MACE-MPA-0 (machine-learned potential) gives ordered In$_{0.5}$Ga$_{0.5}$Te [P4/mmm, #123] an incompressibility of 44 GPa.
PET-OMat-S (machine-learned potential) gives Hf$_2$TiNbN$_4$ [Pmmm, #47] an incompressibility of 275 GPa.
r2SCAN gives Cd$_6$SSe$_5$ [R3, #146] an incompressibility of 53 GPa.
MACE-MPA-0 (machine-learned potential) gives KBiHf2O6 [P4/mmm] an incompressibility of 167 GPa.